Simulation summary

compound, space group, case, method, remark, result
GeTa2O6, Cc, -, DFT (r2SCAN), -, first-neighbor distance r(Ta–O) 1.85 Å; first-neighbor distance r(Ge–O) 1.88 Å
AcSF, P4/nmm, Mg substituting for Ac, r2SCAN with HSE06 band edges, further charges may be stable, 300 K emission peak width (FWHM) for capture of a CBM electron by the 0 charge state 0.54 eV
SrV4O10, P-1, -, r2SCAN+U, -, volume 12.8 Å^3/atom
titanite-type CaGe2O5, C2/c, "La on Ca's site, in the growth that favours it most", r2SCAN with HSE06 band edges, -, "E_f(q = +1, E_F = E_VBM) -2.76 eV; E_f(q = 0, E_F = E_VBM) 1.83 eV; E_f(q = -1, E_F = E_VBM) 6.82 eV"
Ga4SbAs3, P-43m, Mg substituting for Ga, DD-RSH-CAM, -, transition level ε(-/0) measured from the VBM 0.03 eV; transition level ε(-/0) measured down from the CBM 0.88 eV
HfZrO4 (HZO), Pc, "H–vacancy defect pair (H(i)–V(Zr)), ordered alloy", hybrid DFT (HSE06), -, transition level ε(3-/-) measured from the VBM 1.68 eV; transition level ε(3-/-) measured down from the CBM 3.90 eV
NiCu, P63/mmc, "(0001) face, top layer Ni, then Cu", DFT (r2SCAN), -, work function Φ 5.21 eV
YxHo1−xN (x = 0.754), Fm-3m, configurationally random alloy, hybrid DFT (HSE06), 4f levels left out, computed band gap E_g 1.05 eV